Calculated properties

Compound  Symmetry  Functional  Result
Ti2Co5GaB2  P4/mbm  r²SCAN  mean Bader basin volume V_Bader of Ti 9.1 Å3; mean Bader basin volume V_Bader of Co 11.7 Å3; mean Bader basin volume V_Bader of Ga 12.2 Å3; mean Bader basin volume V_Bader of B 7.8 Å3
MnNbO4  I-4m2  r2SCAN+U  mean Bader basin volume V_Bader of Mn 8.3 Å3; mean Bader basin volume V_Bader of Nb 9.0 Å3; mean Bader basin volume V_Bader of O 14.2 Å3
Sr2SnO2Se2  C2/m  r²SCAN  mean Bader basin volume V_Bader of Sr 18.4 Å3; mean Bader basin volume V_Bader of Sn 13.9 Å3; mean Bader basin volume V_Bader of O 15.1 Å3; mean Bader basin volume V_Bader of Se 35.0 Å3
Ni5CuZn4  P4/mmm  r²SCAN  mean Bader basin volume V_Bader of Ni 11.8 Å3; mean Bader basin volume V_Bader of Cu 11.0 Å3; mean Bader basin volume V_Bader of Zn 11.0 Å3
Ra2PoF2  I4/mmm  r2SCAN+rVV10  mean Bader basin volume V_Bader of Ra 30.2 Å3; mean Bader basin volume V_Bader of Po 55.4 Å3; mean Bader basin volume V_Bader of F 16.0 Å3
V4AuSiC2  P-6m2  r²SCAN  mean Bader basin volume V_Bader of V 8.9 Å3; mean Bader basin volume V_Bader of Au 20.8 Å3; mean Bader basin volume V_Bader of Si 17.1 Å3; mean Bader basin volume V_Bader of C 10.5 Å3
ZnMnSe2  P3m1  r²SCAN  mean Bader basin volume V_Bader of Zn 14.9 Å3; mean Bader basin volume V_Bader of Mn 15.1 Å3; mean Bader basin volume V_Bader of Se 32.8 Å3
ScZr2P  Cmcm  r²SCAN  mean Bader basin volume V_Bader of Sc 13.3 Å3; mean Bader basin volume V_Bader of Zr 22.0 Å3; mean Bader basin volume V_Bader of P 23.6 Å3
Ag2MgZr2F14  C2/m  r²SCAN  mean Bader basin volume V_Bader of Ag 15.3 Å3; mean Bader basin volume V_Bader of Mg 4.5 Å3; mean Bader basin volume V_Bader of Zr 9.5 Å3; mean Bader basin volume V_Bader of F 15.3 Å3
double perovskite NiMnSc2O6  -  r2SCAN+U  mean Bader basin volume V_Bader of Ni 8.2 Å3; mean Bader basin volume V_Bader of Mn 6.5 Å3; mean Bader basin volume V_Bader of Sc 8.4 Å3; mean Bader basin volume V_Bader of O 11.2 Å3
Cm4TiO4Se4  C2/m  r²SCAN  average Bader volume of Cm 18.4 Å3; mean Bader basin volume V_Bader of Ti 8.7 Å3; mean Bader basin volume V_Bader of O 11.9 Å3; mean Bader basin volume V_Bader of Se 33.7 Å3
Ga2AlTe3  C2/m  r2SCAN+rVV10  mean Bader basin volume V_Bader of Ga 18.9 Å3; mean Bader basin volume V_Bader of Al 11.5 Å3; mean Bader basin volume V_Bader of Te 44.0 Å3
NaYb2F7  Cmm2  r²SCAN  mean Bader basin volume V_Bader of Na 8.9 Å3; mean Bader basin volume V_Bader of Yb 11.8 Å3; mean Bader basin volume V_Bader of F 16.6 Å3
C15H12F3N3  P-1  r2SCAN+rVV10  mean Bader basin volume V_Bader of C 9.4 Å3; mean Bader basin volume V_Bader of H 6.6 Å3; mean Bader basin volume V_Bader of N 13.8 Å3; mean Bader basin volume V_Bader of F 14.6 Å3
Ba5In3Ga2Sn  P-6m2  r²SCAN  mean Bader basin volume V_Bader of Ba 31.8 Å3; mean Bader basin volume V_Bader of In 29.2 Å3; mean Bader basin volume V_Bader of Ga 33.5 Å3; mean Bader basin volume V_Bader of Sn 64.3 Å3
Ba10N5ClF4  R-3m  r²SCAN  mean Bader basin volume V_Bader of Ba 27.2 Å3; mean Bader basin volume V_Bader of N 20.8 Å3; mean Bader basin volume V_Bader of Cl 33.0 Å3; mean Bader basin volume V_Bader of F 17.1 Å3